DFT results

At the r2SCAN level, a V(O)^0 center in Y8AlSi2O20As (P1) (at the O-rich extreme) shows a formation enthalpy of 2.59 eV.